Calculated properties

We ran LAK + defect scattering theory on a complex of the carbon interstitial and a vacant aluminum site (C_i–Va_Al) in Al3Zr [I4/mmm] (V_Al on 4c in the D0_23 phase) (remark: not checked against measurements) and found that its Δρ0,avg/c in the dilute limit is 21.6 μΩ cm per at.%.
We ran RPBE + defect scattering theory on a complex of the oxygen interstitial and a vacant calcium site (O_i–Va_Ca) in Al2Ca [Fd-3m] (remark: not checked against measurements) and found that its dρ_0/dc (c → 0) is 15.1 μΩ cm per at.%.
When a complex of the hydrogen interstitial and a vacancy (H_i–Va_Ag) in Ag [Fm-3m] is calculated with RPBE + defect scattering theory, the dρ_0/dc (c → 0) is 4.17 μΩ cm per at.%.
When a complex of the carbon interstitial and a vacant zirconium site (C_i–Va_Zr) in ZrAl [Cmcm] (in a hole beside the vacant site) is calculated with PBEsol + defect scattering theory (remark: not checked against measurements), the Δρ0,avg/c in the dilute limit is 50.0 μΩ cm per at.%.
When Co on Ni's site near Ni on Si's site in NiSi2 [Fm-3m] is calculated with r²SCAN + defect scattering theory (remark: not checked against measurements; the real crystal may never be dilute in its defects; probably only metastable against splitting into two defects), the dρ_0/dc (c → 0) is 19.3 μΩ cm per at.%.
When a complex of the carbon interstitial and a vacant scandium site (C_i–Va_Sc) in ScSi [Cmcm] is calculated with r²SCAN + defect scattering theory (remark: not checked against measurements; only metastable, as the same atoms are lower as a pair; another form has nearly the same energy), the Δρ0,avg/c in the dilute limit is 73.9 μΩ cm per at.%, the dilute-limit defect resistivity per at.% for current along a is 122 μΩ cm per at.%, the b-axis residual resistivity per atomic percent in the dilute limit is 82.0 μΩ cm per at.% and the out-of-plane (c-axis) residual resistivity per at.%, dilute limit is 18.2 μΩ cm per at.%.
When a complex of the oxygen interstitial and a vacant hafnium site (O_i–Va_Hf) in HfSi [Pnma] is calculated with LAK + defect scattering theory (remark: not checked against measurements; only the initial slope, as a whole at.% may add far less; spin-orbit coupling would change it), the Δρ0,avg/c in the dilute limit is 120 μΩ cm per at.%.
When a complex of the carbon interstitial and a vacant titanium site (C_i–Va_Ti) in TiSi2 [Cmcm] is calculated with r²SCAN + defect scattering theory (remark: not checked against measurements; only metastable, as the same atoms are lower as a pair), the Δρ0,avg/c in the dilute limit is 62.5 μΩ cm per at.%, the dilute-limit defect resistivity per at.% for current along a is 48.3 μΩ cm per at.%, the b-axis residual resistivity per atomic percent in the dilute limit is 101 μΩ cm per at.% and the out-of-plane (c-axis) residual resistivity per at.%, dilute limit is 38.2 μΩ cm per at.%.
We ran r²SCAN + defect scattering theory on the rearranged defect that started as H on the Al site in NiAl [Pm-3m] (remark: not checked against measurements; a host atom left its site as it relaxed; another form has nearly the same energy) and found that its dρ_0/dc (c → 0) is 8.53 μΩ cm per at.%.
When a complex of the oxygen interstitial and a vacant aluminum site (O_i–Va_Al) in Al5W [P6322] (vacancy on the 2b Al site, in a hole beside the vacant site) is calculated with r²SCAN + defect scattering theory (remark: not checked against measurements; only the initial slope, as a whole at.% may add far less), the Δρ0,avg/c in the dilute limit is 27.8 μΩ cm per at.%, the dilute-limit defect resistivity per at.% for current along a is 26.0 μΩ cm per at.% and the out-of-plane (c-axis) residual resistivity per at.%, dilute limit is 31.4 μΩ cm per at.%.
When Cl on Al's site near Al on Ti's site in Al3Ti [I4/mmm] (Al3Ti-type structure) is calculated with PBEsol + defect scattering theory (remark: not checked against measurements), the Δρ0,avg/c in the dilute limit is 41.0 μΩ cm per at.%.
When a complex of the oxygen interstitial and a vacant aluminum site (O_i–Va_Al) in Al8Mo3 [C2/m] (Al(4i) vacancy, first neighbor Al at 2.65 Å, β = 101°) is calculated with LAK + defect scattering theory (remark: not checked against measurements; only the initial slope, as a whole at.% may add far less; may not be converged with the cell's size), the Δρ0,avg/c in the dilute limit is 7460 μΩ cm per at.%.